{"formula": "2H-tungsten disulfide", "sg": "P63/mmc, no. 194", "case": "Ag_W defect", "xc": "G₀W₀@r2SCAN + r2SCAN+rVV10 relaxation energies", "remark": "less sure for a partly filled d or f shell; a lower state may be missing; not converged with the cell's size; not checked against measurements", "transition level above valence band (-1/-2) [eV]": 1.17}